Simulation summary

| formula | space group | functional | remark | theoretical band gap [eV] |
|---|---|---|---|---|
| TiVO<sub>4</sub> | Cmmm | r²SCAN+U | - | 0.82 |
| ilmenite-type CdGeO<sub>3</sub> | - | HSE06 | - | 3.19 |
| AgMg2AlTe4 | I-42m | HSE06 | - | 2.64 |
| HfV2O6 | Pbcn | HSE06 | - | 2.17 |
| Er<sub>2</sub>O<sub>2</sub>(CN<sub>2</sub>) | P-3m1 | HSE06 | 4f levels left out | 5.23 |
| Mg3ZnO4 | Pm-3m | DD-r²SCANH with spin-orbit coupling | - | 5.86 |
| HoWB4 | Pbam | HSE06 | 4f levels left out | 0.40 |
| SrLa<sub>2</sub>Se<sub>4</sub> | I-42d | HSE06 | - | 2.65 |